Simulation summary

## substitutional N on an O site with added H near the amorphous Al₂O₃/amorphous InGaZnO₄ interface, 2.7 Å from interface 2 on the amorphous InGaZnO₄ side
HSE06 results
remark: one site in one model; the defect moves or rebonds away from this site; an unsure charge correction; the passivant doesn't stay bonded at the defect; a nearby site is lower; a lower state of another sort isn't counted; includes a wider rearrangement of the stack; not checked against measurements
reaction energy for defect passivation using H₂ molecules as source or sink of atoms, Fermi level at the middle of the amorphous InGaZnO₄ band gap (exothermic negative): -1.35 eV

## silicon vacancy with 3 added hydrogen atoms near the interface of Si₃N₄ on silicon(001), 3.8 angstroms inside the silicon from interface 1
HISS results
remark: one site in one model; the defect moves or rebonds away from this site; includes a wider rearrangement of the stack; the carrier is trapped on other atoms nearby; not checked against measurements
energy of the passivation reaction with respect to free H₂ molecules, for a Fermi level at the center of the Si bandgap (negative values exothermic): -2.22 eV

## N vacancy with added H near the interface of Si₃N₄ on the polar faces of GaN, interface 1, GaN (0001) (Ga face)/amorphous Si₃N₄, d = 5.1 Å into the Si₃N₄
HISS results
remark: one site in one model; includes a wider rearrangement of the stack; the passivant doesn't stay bonded at the defect; its rebonding leaves an atom further out short of a bond; its depth differs with its charge; not checked against measurements
reaction energy ΔE of passivation by atom exchange with H₂ molecules, for a Fermi level in the middle of the GaN band gap (ΔE < 0 if exothermic): -1.56 eV

## N dangling bond (backed by two Si) with added H near the interface of Si₃N₄ on the polar faces of Al₀.₂₅Ga₀.₇₅N, interface 2, Al₀.₂₅Ga₀.₇₅N (000-1) (N face)/amorphous Si₃N₄, d = 3.4 Å into the Si₃N₄
HSE06 results
remark: one site in one model; a lower structure may be missing; not checked against measurements
reaction energy ΔE of passivation by atom exchange with H₂ molecules, for a Fermi level in the middle of the Al₀.₂₅Ga₀.₇₅N band gap (ΔE < 0 if exothermic): -2.15 eV

## near-interface P–H complex (P on the Si site) in Si₄O₅N₂/Si(001), 7.7 angstroms inside the silicon from interface 1
HISS results
remark: one site in one model; not checked against measurements
energy of the passivation reaction with respect to free H₂ molecules, for a Fermi level at the center of the Si bandgap (negative values exothermic): 1.23 eV

## V_O with 2 added H near the a-Al₂O₃/a-SiO₂ interface, 1.7 Å from interface 1 on the amorphous SiO₂ side
r2SCAN results
remark: one site in one model; not checked against measurements
reaction energy for defect passivation using H₂ molecules as source or sink of atoms, Fermi level at the middle of the amorphous Al₂O₃ band gap (exothermic negative): -0.57 eV

## H-decorated O vacancy near the interface of amorphous La₂O₃ on amorphous SiO₂, 2.4 Å from interface 1 on the amorphous La₂O₃ side
HISS results
remark: one site in one model; a lower structure may be missing; the passivant doesn't stay bonded at the defect; an unsure charge correction; its depth differs with its charge; not checked against measurements
reaction energy for defect passivation using H₂ molecules as source or sink of atoms, Fermi level at the middle of the amorphous La₂O₃ band gap (exothermic negative): -1.50 eV

## missing O atom with H added, near the boundary of amorphous SiO₂ on amorphous InGaZnO₄ (model 2), 6.6 Å from interface 1 on the amorphous InGaZnO₄ side
HSE06 results
remark: one site in one model; the defect moves or rebonds away from this site; a lower structure may be missing; the passivant doesn't stay bonded at the defect; an unsure charge correction; its depth differs with its charge; not checked against measurements
reaction energy for defect passivation using H₂ molecules as source or sink of atoms, Fermi level at the middle of the amorphous InGaZnO₄ band gap (exothermic negative): -1.63 eV

## Zn on Ga's site with added H near the interface of Al2O3 on GaN(0001), 3.4 Å inside GaN from interface 1, Al₂O₃/GaN on the (0001) Ga face
HISS results
remark: one site in one model; not checked against measurements
reaction energy ΔE of passivation by atom exchange with H₂ molecules, for a Fermi level in the middle of the GaN band gap (ΔE < 0 if exothermic): -0.41 eV

## Pt on Si's site with added H near the interface of SiO2 on Si0.75Ge0.25(001) strained to Si, 3.4 angstroms inside the Si₀.₇₅Ge₀.₂₅ from interface 1
HSE06 results
remark: one site in one model; not checked against measurements
reaction energy ΔE of passivation by atom exchange with H₂ molecules, for a Fermi level in the middle of the Si₀.₇₅Ge₀.₂₅ band gap (ΔE < 0 if exothermic): -0.25 eV

## Si on Ga's site with added H near the interface of Al2SiO5 on GaN(0001), 3.5 Å inside GaN from interface 1, Al₂SiO₅/GaN on the (0001) Ga face
HSE06 results
remark: one site in one model; the passivant doesn't stay bonded at the defect; not checked against measurements
reaction energy ΔE of passivation by atom exchange with H₂ molecules, for a Fermi level in the middle of the GaN band gap (ΔE < 0 if exothermic): 1.12 eV

## an N vacancy with added H near the interface of HfO2 on GaN(0001), 1.5 Å into the GaN from interface 1, the Ga face, (0001), of GaN against HfO2
HISS results
remark: one site in one model; the defect moves or rebonds away from this site; includes a wider rearrangement of the stack; the passivant doesn't stay bonded at the defect; its depth differs with its charge; not checked against measurements
reaction energy ΔE of passivation by atom exchange with H₂ molecules, for a Fermi level in the middle of the GaN band gap (ΔE < 0 if exothermic): -1.13 eV